DFT results

[ωB97M-V//r²SCAN+rVV10] α-cristobalite SiO2(101) with 4.9 Cl per nm², inhibitor layer of aniline (bound by aniline + Cl* → C6H6N* + HCl), 1.63 nm² cell (remark: r2SCAN+rVV10 missed its lab check on layers' densities and losses; this layer may not form): saturated surface coverage, with filling stopped when sites run out or the energy gain per further molecule is more than 0.5 eV below that of the first = 4.9 molecules per nm²
[optB88-vdW//rev-vdW-DF2] reaction Rh(hfac)* + O* → Rh(CF3C(O)CC(CF3)O)* + OH* on Rh(211), hfac: hexafluoroacetylacetonate (remark: the same calculation in rev-vdW-DF2 missed its lab check): energy barrier measured from the isolated adsorbed reactants = 2.04 eV
[HSE06 hybrid DFT] vacant O site near the interface of the Hf0.5Zr0.5O2/SiO2 stack on the (001) face of Si, SiO2 side of interface 1 between the upper Si(001) surface and amorphous SiO2, depth 0.1 Å, site coordinated to 2 Si (remark: one site in one model): net spin magnetic moment in charge state 0 = 0.00 μ_B, smallest Si-Si interatomic distance across the vacant site (charge state 0) = 2.49 Å
[RPBE on r²SCAN geometries] Ta (Im-3m), Si migration by the vacancy mechanism, on Ta's site, paired with a vacancy of Ta (remark: not checked against measurements): migration energy for three-dimensional diffusion = 0.85 eV, highest saddle-point energy for solute jumps, relative to the most stable solute–vacancy pair = 0.68 eV, impurity–vacancy binding energy (positive if attractive) = 0.55 eV
[PBE0-D3(BJ)//ωB97X-D3(BJ)] gas-phase ion-pair formation e⁻ + BMe2(StBu) → BMe2⁺ + StBu⁻ + e⁻ (remark: not checked against measurements): thermochemical threshold at 0 K = 8.56 eV
[PBEsol (partly with r²SCAN force constants) + T-matrix and Boltzmann transport] wurtzite gallium nitride, B interstitial defect (B_i), charge state +3, free-carrier scattering neglected, directionally averaged (remark: the same calculation in r2SCAN missed its lab check on dopants that give free carriers; the defect's scattering is probably a little low; from a small supercell, whose images affect the defect strongly; rough, as an atom is too loosely held to be harmonic; the force constants are rough): threshold defect concentration (10% decrease in lattice thermal conductivity κ_lat, 300 K) = 8.9e+17 cm^-3, threshold defect concentration (50% decrease in lattice thermal conductivity κ_lat, 300 K) = 1.6e+19 cm^-3
[DFT (PBEsol)] a 6-atom Ru cluster on bare α-MoO3(010), lowest form found, unreacted with the surface (remark: the same calculation in r2SCAN+rVV10 missed its lab check; may include a change of the surface itself; an atom lies within the surface): energy cost of splitting off one atom as an isolated adatom = 0.90 eV
[ωB97M-V//ωB97X-D3(BJ)] gas-phase dissociation ZnEt(NEt2)⁺ → Zn(NEt2)⁺ + C2H5 (remark: not checked against measurements): 0 K dissociation energy = 3.01 eV